## tetragonal Sm2Ti2O5S2 in I4/mmm, tetragonal, vacant O site, at (0, 0.5, 0.1), Wyckoff 8g, synthesis conditions most conducive to this defect
r²SCAN with HSE06 band edges results
remark: further charges may be stable
formation energy with Fermi level in mid gap: 0.23 eV

## ilmenite-type LN, vacant Li site, at the defect's most favorable μ limit
r²SCAN with HSE06 band edges results
formation energy with Fermi level in mid gap: 1.18 eV

## orthorhombic KAuSe in Cmcm, orthorhombic, N on the Se site, at the defect's most favorable μ limit
r²SCAN+rVV10 with HSE06 band edges results
formation energy with Fermi level in mid gap: 3.71 eV

## tetragonal AgCd2GaS4 in I-42m, tetragonal, F on the S site, at the defect's most favorable μ limit
r²SCAN with HSE06 band edges results
formation energy with Fermi level in mid gap: 0.99 eV